Simulation summary

According to DFT (r2SCAN), hexagonal GeN [P6<sub>3</sub>/mmc] (no spin) has a density of 5.31 g/cm³ and a cohesive energy of 4.26 eV/atom.
According to DFT (r2SCAN), Mo3TcC2 [P21] has a density of 9.29 g/cm³, an energy above competing phases of 43 meV/atom, a cohesive energy of 6.47 eV/atom and a states at Fermi level of 0.64 per eV per atom.
According to r2SCAN+rVV10, Be3Bi2P4 [P1] has a density of 5.23 g/cm³, an energy above competing phases of 60 meV/atom, a cohesive energy of 3.67 eV/atom and a states at Fermi level of 0.05 per eV per atom.
According to DFT (r2SCAN), Fe21Al2B6 [Fm-3m] has a density of 7.05 g/cm³, an energy above competing phases of 44 meV/atom, a cohesive energy of 5.07 eV/atom and a states at Fermi level of 0.60 per eV per atom.
According to DFT (r2SCAN), orthorhombic BaNb<sub>2</sub>Co<sub>2</sub>As<sub>4</sub> [Pmna] (no spin) has a density of 6.16 g/cm³, a cohesive energy of 4.60 eV/atom and a states at Fermi level of 0.878 per eV per atom.
According to DFT (r2SCAN), tetragonal NaTiHg [P4/nmm] has a density of 6.57 g/cm³, an energy above competing phases of 110 meV/atom, a cohesive energy of 2.16 eV/atom and a states at Fermi level of 0.64 per eV per atom.
According to DFT (r2SCAN), CaCuZnMnSe4 [P3m1] has a density of 4.79 g/cm³, an energy above competing phases of 34 meV/atom, a cohesive energy of 3.65 eV/atom and a states at Fermi level of 0.14 per eV per atom.
At the r2SCAN+U level, cubic Mn<sub>4</sub>B<sub>6</sub>PoO<sub>12</sub> [I-43m] shows a density of 4.55 g/cm³.